We ran PBEsol on Cs₂FeBrF₆ [I4/mmm] (no spin) and found that its ΔE relative to the FM-initialized calculation is 1286 meV per Fe atom.
We ran LDA (VWN) on Fe6AlGe [P-6m2] (spins alternating (0001) planes) (remark: doubtful: it includes the strain energy of another functional's geometry) and found that its ΔE relative to the FM-initialized calculation is 48.83 meV per Fe atom.
When Fe₃N₂ [I4/mmm] (no spin) is calculated with PBEsol+SOC (remark: doubtful: it includes the strain energy of another functional's geometry), the ΔE relative to the FM-initialized calculation is 56.83 meV per Fe atom.
We ran AM05 on La₂Fe₂O₃S₂ [I4/mmm] (spins alternating (101) planes) (remark: doubtful: it includes the strain energy of another functional's geometry) and found that its ΔE relative to the FM-initialized calculation is 45.44 meV per Fe atom.
We ran OFR2 on Zr₃Fe₈Zn [R3m] (no spin) (remark: doubtful: it includes the strain energy of another functional's geometry) and found that its ΔE relative to the FM-initialized calculation is 269.4 meV per Fe atom.
When Fe₈Al₃ [R3̄m] (no spin) is calculated with LDA (remark: doubtful: it includes the strain energy of another functional's geometry), the ΔE relative to the FM-initialized calculation is 101.1 meV per Fe atom.
When Fe₂Pd₇ [Fmmm] (spins alternating (100) planes) is calculated with r²SCAN (remark: doubtful: it includes the strain energy of another functional's geometry), the ΔE relative to the FM-initialized calculation is 99.05 meV per Fe atom.
When Fe3Ge [Fm-3m] (no spin) is calculated with RPA@PBEsol (remark: doubtful: it includes the strain energy of another functional's geometry), the ΔE relative to the FM-initialized calculation is 352.3 meV per Fe atom.